According to r2SCAN+D3(BJ), a neutral La interstitial in LaHCl2 [R3m] (28-atom cell) has a net spin moment of the cell of 3 μB. According to DFT-PBEsol, a lead selenide(11$\bar{2}$0) slab [P6$_3$/mmc] (6.3 Å film) has a work function of 4.43 eV.